{"compound": "Ca2HgN", "space_group": "No. 63", "method": "r²SCAN+rVV10", "enthalpy of formation [eV atom⁻¹]": -0.86}
{"compound": "C8CuGe4Se8Ta16", "space_group": "No. 160", "method": "r2SCAN meta-GGA", "enthalpy of formation [eV atom⁻¹]": -0.70}
{"compound": "Mg2FeIr5B2", "space_group": "P4/mbm", "method": "r2SCAN meta-GGA", "density [g/cc]": 14.07, "decomposition energy (negative if stable) [meV per atom]": -52, "atomization energy per atom [eV atom⁻¹]": 6.10, "Fermi-level density of states [per eV per atom]": 0.27}
{"compound": "O10S2Sr6Zr3", "space_group": "No. 14", "method": "r2SCAN meta-GGA", "r2SCAN electronic dielectric constant": 4.12}
{"compound": "Ag3GeTe4", "space_group": "No. 121", "method": "r²SCAN+rVV10", "G [GPa]": 10, "elastic modulus [GPa]": 27}
{"compound": "LaSc8Mg23", "space_group": "P4/mmm", "system": "(221) surface", "method": "r2SCAN meta-GGA", "E_surf [J/m^2]": 1.04}
{"compound": "Al2CoGaO6(20-1) slab", "space_group": "No. 8", "system": "spin-paired calculation", "method": "r2SCAN meta-GGA", "E_surf [J/m^2]": 1.23}
{"compound": "AlLa2O10Ta2Tl", "space_group": "No. 15", "method": "r2SCAN meta-GGA", "enthalpy of formation [eV atom⁻¹]": -3.20}
{"compound": "Sn5(PO4)6", "space_group": "R3", "method": "r2SCAN meta-GGA", "net magnetization [μB per atom]": 0.00}
{"compound": "LaMoS14Ta3W3(0001) slab", "space_group": "No. 174", "method": "r²SCAN+rVV10", "ionization potential (semilocal DFT) [eV]": 3.29, "depth of the conduction band minimum below the vacuum level in semilocal DFT [eV]": 2.18}
{"compound": "Al39Ti19Zr2(101) slab", "space_group": "No. 47", "method": "r2SCAN meta-GGA", "E_surf [J/m^2]": 1.95}
{"compound": "F3Ga6GeIO13", "space_group": "No. 8", "method": "optB86b-vdW", "average volume per atom [Å³/atom]": 10.5}
{"compound": "Hf6NTe2", "space_group": "P21212", "method": "r2SCAN meta-GGA", "average volume per atom [Å³/atom]": 22.2}
{"compound": "Cl6RhTi", "space_group": "No. 5", "method": "r²SCAN+U", "G [GPa]": 11, "elastic modulus [GPa]": 28}
{"compound": "Mo4PbTc2W7", "space_group": "No. 63", "method": "r²SCAN+rVV10", "Wulff-averaged surface energy [J/m^2]": 0.94, "Wulff area ratio A_{hkl}/A_total for the dominant form [%]": 81, "Wulff shape flatness": 7.83, "elongation of the Wulff shape": 1.01, "Wulff crystal sphericity": 0.49, "formation energy of a 5 nm nanoparticle [eV atom⁻¹]": 0.275}
{"compound": "MoFe4Sb4", "space_group": "I4/m", "method": "r2SCAN meta-GGA", "enthalpy of formation [eV atom⁻¹]": 0.09}